rSCAN predicts that NaAgCl2 [P-3m1] has a CBM effective mass of 0.43 m₀.